Computed values

Task: estimate the HSE06 on r2SCAN+rVV10 geometries result for polar orthorhombic (space group No. 29) ZrO2 with Mg on 3.12% of cation sites, compensating V_O on 1.56% and uncompensated V_O on 1.56% of O sites (unstressed, one Zr31MgO62 SQS, +P to −P along the lowest unconstrained path located, 32 f.u. switched).
Answer: calculated band-gap energy (at the transition state) 2.33 eV

Task: estimate the B2GP-PLYP-D3(BJ)//ωB97X-D3(BJ) result for gaseous SbMe2(OSiMe3) (name: dimethyl(trimethylsiloxo)antimony) (remark: not checked against measurements).
Answer: vertical IE 8.46 eV and ionization energy (adiabatic) 7.96 eV

Q: What does DFT-HSE06 give for Se on S's site beside a vacancy of S across the layer in free-standing monolayer 2H-MoS2 (remark: such sites, shapes and spins missed their lab check)?
A: The μ_spin, net, at charge +1 is 1 μ_B, the Se–Mo bond length to the nearest neighbor (q = +1) is 2.49 Å, the Bader charge on Se (q = +1) is -0.46 e, the μ_spin, net, at charge 0 is 0.0 μ_B, the Se–Mo bond length to the nearest neighbor (q = 0) is 2.48 Å and the Bader charge on Se (q = 0) is -0.47 e.

Q: What does RPBE on rescaled r2SCAN geometries give for a free-standing 0.45 nm thick (100) film of TaC in Fm-3m (2 atomic layers) (remark: not checked against measurements)?
A: The E − E_bulk per atom at 0 K is 0.478 eV per atom and the excess energy per unit nominal surface area at 0 K is 1.52 J/m².

Q: What does r2SCAN ΔSCF on r2SCAN+rVV10 geometries give for a surface Zn atom (bonded to 3 O, and to O of the adsorbate; 1.3 Å below the adsorbate-free surface's top heavy atom) beside the adsorbed product of the step O-ZnEt* + H2O2 → O-Zn(OEt)* + H2O (earlier: ZnEt2 binds at O-H and loses Et as C2H6) on hydroxylated wurtzite ZnO(0001), with 5.6 bridging OH per nm² (coverage 0.92 per nm²) (remark: its lab check passed, but had no case like this; the slab has an unscreened polarization field; the slab's own field lowers the top's lines by roughly 0.2 eV against the substrate's; its calibration, in a metal, may not carry over; the product may have lower forms)?
A: The binding energy Eb of the zinc 2p3/2 level with respect to the vacuum level of the surface without adsorbates (calibrated to one measured line) is 1024.27 eV.

Q: What does PBEsol on HSE06 geometries give for Ga on Ge's site next to a vacancy of O in rutile GeO2 in P42/mnm (charge 0, spin 1/2, about Cs symmetry, nucleus: O with 3 Ge at 1.87 to 1.93 Å, 1.93 Å from the atom with the most spin, mean of 2 alike) (remark: this charge is never the stable one)?
A: The Fermi contact hyperfine coupling a_iso of ¹⁷O is -66.7 MHz, the uniaxial hyperfine constant b of the oxygen-17 nucleus (A∥ = a + 2b) is -7.20 MHz, the oxygen-17 quadrupole coupling constant (QCC) is 7.71 MHz and the integrated spin magnetization in the atom's Voronoi volume is 0.055 electrons.

Q: What does RPBE//r2SCAN+rVV10 give for the reaction In(CH3)3(g) + NH2* → NH(In(CH3)2)* + CH4(g) (exchange with a surface group; the two bonds swap partners) at a surface In atom on H-terminated InN(0001) apart from the reaction site (H on 3 of every 4 surface atoms, including a neighbouring In, 1.30 nm² slab cell) (remark: not checked against measurements; the surface rearranged as it relaxed)?
A: The energy of adsorption before reaction, with negative values for bound states is 0.20 eV.

Task: estimate the RPBE on r2SCAN geometries result for Mn diffusing by the vacancy mechanism in AlSc in Pm-3m, No. 221 (substitutional on the Al site, paired with V_Al) (remark: the same calculation in r2SCAN missed its lab check; the whole cell distorts, so it may depend on the cell's size; an upper bound).
Answer: extrinsic diffusion activation energy (fixed vacancy concentration) 2.44 eV

Task: estimate the DFT-r2SCAN result for an O atom (bonded to 2 Ga and 1 Zn; 3.60 Å from the defect) at an O vacancy (charge 0; the missing O was bonded to 1 Ga and 3 Zn; nearest metals Zn at 1.2 Å, Ga at 1.4 Å, Zn at 3.0 Å, Zn at 3.2 Å and Ga at 3.2 Å) in amorphous InGaZnO_x (In/Ga/Zn molar ratio 1/3/2) (remark: such values missed their lab check; a learned potential made the glass; includes a lasting rearrangement of the glass).
Answer: electric quadrupole coupling constant C_Q of the O-17 nucleus -4.12 MHz and EFG asymmetry parameter η 0.78

Q: What does r2SCAN with semicore states give for an O atom (bonded to 3 Ga at 1.83 to 2.03 Å) in amorphous Ga-Zn-O with Ga:Zn = 2:1 (melt-quench model no. 4, without defects) (remark: such values missed their lab check; a learned potential made the glass; the sign means little, as η is near 1)?
A: The electric quadrupole coupling constant C_Q of the O-17 nucleus is 5.11 MHz.

Q: What does PBEsol on HSE06 geometries give for the K-Al pair (K_i–Al_Si) in α-quartz silicon(IV) oxide in P3221, No. 154 (charge +1, spin 1/2, about C1 symmetry, nucleus: K with 8 O at 2.42 to 3.09 Å, part of the defect, 3.24 Å from the atom with the most spin) (remark: HSE06, which gave the structure, may spread the hole too far; the isotropic part lacks core polarization)?
A: The A_iso(³⁹K) is -0.28 MHz and the anisotropic ³⁹K hyperfine constant b (A∥ = a + 2b) is 0.05 MHz.

Task: estimate the DD-PBE0 on HSE06 geometries result for Al-site Re in α-aluminium oxide in R-3c, No. 167 (charge -1, spin 1/2, about C1 symmetry, nucleus: O with 3 Al at 1.81 to 2.01 Å and 1 Re at 2.08 Å, 2.08 Å from the atom with the most spin).
Answer: Fermi contact hyperfine coupling a_iso of ¹⁷O -6.72 MHz, uniaxial hyperfine constant b of the oxygen-17 nucleus (A∥ = a + 2b) -6.22 MHz, oxygen-17 quadrupole coupling constant (QCC) 2.17 MHz and integrated spin magnetization in the atom's Voronoi volume 0.047 electrons

Task: estimate the HISS result for C on Si's site next to Ti on Si's site in β-Si3N4 in P63/m (net spin 1 μB at charge +1 and 0 μB at charge 0, in a metastable form at charge 0) (remark: such values missed their lab check).
Answer: vertical optical emission energy, conduction band to defect, charge +1 before capture 3.91 eV, vertical optical transition energy for electron ionization at q = 0 5.94 eV, vertical PL energy, valence band hole captured by the defect at q = 0 0.69 eV and vertical photoionisation energy for hole release from charge state +1 2.72 eV

Q: What does harmonic transition-state theory on r2SCAN+rVV10//rev-vdW-DF2 give for the elementary step Mo(C6H6)* + O* -> Mo* + cyclo[CH(O)CHCHCHCHCH]* on the Mo(321) surface (remark: the same calculation in rev-vdW-DF2 missed its lab check on barriers; an adsorbate's ring lies on the surface, and has nearly left its metal; the barrier may be far too high, as the path may not begin at the reactant's lowest pose; the path's real top is probably higher; only an estimate, as no saddle converged)?
A: The log10 of the forward reaction rate per site in s⁻¹ at unit coverages and 200 °C is -16.9, the log10 of the forward reaction rate per site in s⁻¹ at unit coverages and 300 °C is -11.5 and the log10 of the forward reaction rate per site in s⁻¹ at unit coverages and 400 °C is -7.8.

Task: estimate the PBEsol ΔSCF on HSE06 geometries result for an O atom (bonded to 1 Si at 1.64 Å and 1 As at 1.83 Å with an angle of 110°; bonded to the added As; 0.9 Å into the amorphous Si3N4 from the interface) at a Si dangling bond (backed by two N and one O) with As in place of the Si (charge -1; spin moment 1 μB; 0.1 Å into the amorphous Si3N4 from the interface) in a stack of SiO2/Si3N4 (remark: atoms' shifts narrowly missed their lab check; one small model of the interface; the mean of any spin-split line; includes this model's interface dipole).
Answer: O 1s CLS vs. mean BE inside defect-free a-SiO2 -2.10 eV

Q: What does G0W0@ωB97X-D3(BJ)//ωB97X-D3(BJ) give for gaseous SnCl2(OEt) (name: dichloro(ethoxo)tin) (remark: not checked against measurements)?
A: The ionisation energy of occupied level 1, counted from the highest, degenerate levels grouped is 9.4 eV, the ionisation energy of occupied level 2, counted from the highest, degenerate levels grouped is 10.7 eV, the ionisation energy of occupied level 3, counted from the highest, degenerate levels grouped is 11.0 eV, the ionisation energy of occupied level 4, counted from the highest, degenerate levels grouped is 11.1 eV, the ionisation energy of occupied level 5, counted from the highest, degenerate levels grouped is 11.6 eV and the ionisation energy of occupied level 6, counted from the highest, degenerate levels grouped is 11.8 eV.